Computed values

At the DFT-PBEsol level, rs-GaN with 4.17 cation% Fe (fully relaxed, single Ga46Fe2N48 SQS) (remark: not checked against measurements) shows a lattice constant a of 4.222 Å.
At the DFT-PBEsol level, defective rutile TiO2 with 4 Ti substituted by V and 1 additional Ti atom removed in a cell of 12 formula units (most stable ordering identified (P1), optimized at zero stress, undistorted rutile axes labeled so that a ≤ b) (remark: not checked against measurements) shows a lattice constant a of 4.594 Å, a lattice constant b of 4.596 Å, a lattice constant c of 2.912 Å, a volume per formula unit of 30.74 Å³ and a largest deviation of a cell angle from 90° of 0.1 degrees.
According to r2SCAN+rVV10, Mg-W co-doped h-BN-like AlN (12.5% Mg, 4.17% W of cation sites), constrained to be planar (fully relaxed, single Al40Mg6W2N48 SQS) (remark: not checked against measurements) has a lattice constant a of 3.331 Å and a lattice constant c of 4.191 Å.
According to r2SCAN+rVV10, Zn-Ti co-doped h-BN-like GaN (16.7% Zn, 16.7% Ti of cation sites), constrained to be planar (film constrained in plane to the (0001) net of the wurtzite phase, equibiaxial strain 0%, alloy modeled by one Ga32Zn8Ti8N48 SQS) (remark: not checked against measurements) has a lattice constant a of 3.209 Å and a lattice constant c of 4.910 Å.